With r2SCAN, we obtain for N at an O site in the (100) twin boundary of the monoclinic HfO2 polymorph (substituting for O 2.2 Å from the boundary plane, charge -1, one solute atom per 1.10 nm²) (remark: not checked against measurements; no finite-size charge correction) a segregation energy relative to a substitutional site in bulk HfO2 (negative = favorable segregation) of 0.51 eV.